1. the reaction SiHCl* → SiCl* + H* on Ru/Si-terminated CsCl-type RuSi(110): harmonic transition-state theory on r2SCAN+rVV10//rev-vdW-DF2 (remark: the same calculation in rev-vdW-DF2 missed its lab check on barriers) 200 °C forward rate constant, log10(k/s⁻¹) 10.4, 300 °C forward rate constant, log10(k/s⁻¹) 10.9, 400 °C forward rate constant, log10(k/s⁻¹) 11.3, log10(k_rev/s⁻¹) at 300 °C, per site at unit coverages 10.0
2. the reaction SiHN(C(CH3)(NCH3))(CH3)* → SiN(C(CH3)(NCH3))(CH3)* + H* on Ir(111): harmonic transition-state theory on optB88-vdW//rev-vdW-DF2 (remark: the same calculation in rev-vdW-DF2 missed its lab check on barriers) 200 °C forward rate constant, log10(k/s⁻¹) 4.1, 300 °C forward rate constant, log10(k/s⁻¹) 5.6, 400 °C forward rate constant, log10(k/s⁻¹) 6.6, log10(k_rev/s⁻¹) at 300 °C, per site at unit coverages 5.3
3. surface reaction CH3N(CH)CH3_ads → N(CH3)2_ads + CH_ads on Al3Ti(110), Al termination: harmonic transition-state theory on r2SCAN+rVV10//rev-vdW-DF2 (remark: the same calculation in rev-vdW-DF2 missed its lab check on barriers) 200 °C forward rate constant, log10(k/s⁻¹) 7.2, 300 °C forward rate constant, log10(k/s⁻¹) 8.3, 400 °C forward rate constant, log10(k/s⁻¹) 9.1, log10(k_rev/s⁻¹) at 300 °C, per site at unit coverages -0.2
4. H transfer to the surface, SiH2OC(CH3)(CHC(CH3)(O))* → SiHOC(CH3)(CHC(CH3)(O))* + H*, on Ni(111): harmonic transition-state theory on optB88-vdW//rev-vdW-DF2 (remark: the same calculation in rev-vdW-DF2 missed its lab check on barriers) 200 °C forward rate constant, log10(k/s⁻¹) 13.0, 300 °C forward rate constant, log10(k/s⁻¹) 13.1, 400 °C forward rate constant, log10(k/s⁻¹) 13.1, log10(k_rev/s⁻¹) at 300 °C, per site at unit coverages 9.6
5. reaction HI* + O* → OH* + I* on Ru(0001) precovered with 11.8 O per nm², surface cell area 1.02 nm²: harmonic transition-state theory on optB88-vdW//rev-vdW-DF2 (remark: the same calculation in rev-vdW-DF2 missed its lab check on clean surfaces' barriers) log10 k_fwd (s⁻¹ per site, unit coverages) at 200 °C 9.2, log10 k_fwd (s⁻¹ per site, unit coverages) at 300 °C 9.8, log10 k_fwd (s⁻¹ per site, unit coverages) at 400 °C 10.2, log10(k_rev/s⁻¹) at 300 °C, per site at unit coverages 1.2
6. the reaction Mo((CH3)3CN)2Cl* → Mo((CH3)3CN)Cl* + (CH3)3CN* on Mo(110): harmonic transition-state theory on RPBE//rev-vdW-DF2 (remark: the saddle has no imaginary mode on a rigid slab) 200 °C forward rate constant, log10(k/s⁻¹) 5.9, 300 °C forward rate constant, log10(k/s⁻¹) 6.9, 400 °C forward rate constant, log10(k/s⁻¹) 7.7, log10(k_rev/s⁻¹) at 300 °C, per site at unit coverages -3.6
7. surface step RhHCl2* + H* → RhCl2* + H2* on the Al/Rh-terminated (110) face of RhAl: harmonic transition-state theory on optB88-vdW//rev-vdW-DF2 (remark: the same calculation in rev-vdW-DF2 missed its lab check on barriers) log10 k_fwd (s⁻¹ per site, unit coverages) at 200 °C 5.3, log10 k_fwd (s⁻¹ per site, unit coverages) at 300 °C 6.7, log10 k_fwd (s⁻¹ per site, unit coverages) at 400 °C 7.7, log10(k_rev/s⁻¹) at 300 °C, per site at unit coverages 8.4
8. surface reaction SiIN(CH3)2_ads → N(CH3)2_ads + SiI_ads on tetragonal WSi2(112), Si termination: harmonic transition-state theory on optB88-vdW//rev-vdW-DF2 (remark: the same calculation in rev-vdW-DF2 missed its lab check on barriers) 200 °C forward rate constant, log10(k/s⁻¹) 11.8, 300 °C forward rate constant, log10(k/s⁻¹) 12.1, 400 °C forward rate constant, log10(k/s⁻¹) 12.2, log10(k_rev/s⁻¹) at 300 °C, per site at unit coverages 9.6
9. the reaction CH* + O* → OH* + C* on Co(0001): harmonic transition-state theory on r2SCAN+rVV10//rev-vdW-DF2 (remark: the same calculation in rev-vdW-DF2 missed its lab check on barriers) log10 k_fwd (s⁻¹ per site, unit coverages) at 200 °C -2.8, log10 k_fwd (s⁻¹ per site, unit coverages) at 300 °C 0.0, log10 k_fwd (s⁻¹ per site, unit coverages) at 400 °C 2.0, log10(k_rev/s⁻¹) at 300 °C, per site at unit coverages 4.5
10. reaction Cu(vtms)* → Cu* + vtms* on Al-terminated θ-CuAl2(001), vtms: vinyltrimethylsilane, SiC5H12: harmonic transition-state theory on r2SCAN+rVV10//rev-vdW-DF2 (remark: the same calculation in rev-vdW-DF2 missed its lab check on barriers; the saddle has no imaginary mode on a rigid slab; the surface itself rearranges) 200 °C forward rate constant, log10(k/s⁻¹) 7.8, 300 °C forward rate constant, log10(k/s⁻¹) 8.5, 400 °C forward rate constant, log10(k/s⁻¹) 8.9
11. reaction RhCp(CO)2* + O* → Rh(cyclo[CCHCHCHCH])(CO)2* + OH* on Rh(111): harmonic transition-state theory on RPBE//rev-vdW-DF2 log10 k_fwd (s⁻¹ per site, unit coverages) at 200 °C -0.7, log10 k_fwd (s⁻¹ per site, unit coverages) at 300 °C 1.6, log10 k_fwd (s⁻¹ per site, unit coverages) at 400 °C 3.3
12. reaction Cu(acac)2* + O* → Cu(acac)* + CH3C(O)2CHC(CH3)O* on Cu(111), acac: acetylacetonate: harmonic transition-state theory on rev-vdW-DF2 (remark: this method missed its lab check on barriers; the saddle is only one stage's, and another may be higher; DFT didn't follow the whole path) log10 k_fwd (s⁻¹ per site, unit coverages) at 200 °C 2.5, log10 k_fwd (s⁻¹ per site, unit coverages) at 300 °C 3.9, log10 k_fwd (s⁻¹ per site, unit coverages) at 400 °C 4.9, log10(k_rev/s⁻¹) at 300 °C, per site at unit coverages 7.8
13. the reaction CH3F* → CH3* + F* on N/Ti-terminated TiN(100): harmonic transition-state theory on RPBE//rev-vdW-DF2 200 °C forward rate constant, log10(k/s⁻¹) 7.2, 300 °C forward rate constant, log10(k/s⁻¹) 8.2, 400 °C forward rate constant, log10(k/s⁻¹) 9.0, log10(k_rev/s⁻¹) at 300 °C, per site at unit coverages -8.4, common logarithm of the reaction probability per molecule striking the surface from the gas at 300 °C -7.7
14. the reaction Si2H6* + Br* → SiH3SiH2* + HBr* on Si-terminated C54-TiSi2(111): harmonic transition-state theory on r2SCAN+rVV10//rev-vdW-DF2 (remark: the same calculation in rev-vdW-DF2 missed its lab check on barriers) log10 k_fwd (s⁻¹ per site, unit coverages) at 200 °C 1.6, log10 k_fwd (s⁻¹ per site, unit coverages) at 300 °C 3.6, log10 k_fwd (s⁻¹ per site, unit coverages) at 400 °C 4.9, log10(k_rev/s⁻¹) at 300 °C, per site at unit coverages 10.9
15. dissociation of C2H5* into C2H4* and H* on N-terminated ε-TaN(10-11): harmonic transition-state theory on rev-vdW-DF2 (remark: this method missed its lab check on barriers) 200 °C forward rate constant, log10(k/s⁻¹) 9.9, 300 °C forward rate constant, log10(k/s⁻¹) 10.5, 400 °C forward rate constant, log10(k/s⁻¹) 10.9, log10(k_rev/s⁻¹) at 300 °C, per site at unit coverages 2.8
16. Al–Cl bond cleavage in Al(acac)Cl* giving Al(acac)* + Cl* on Al3Sc(111) with Al/Sc termination, acac: acetylacetonate: harmonic transition-state theory on RPBE//rev-vdW-DF2 (remark: an earlier saddle may be higher) 200 °C forward rate constant, log10(k/s⁻¹) 11.7, 300 °C forward rate constant, log10(k/s⁻¹) 12.0, 400 °C forward rate constant, log10(k/s⁻¹) 12.2, log10(k_rev/s⁻¹) at 300 °C, per site at unit coverages 10.3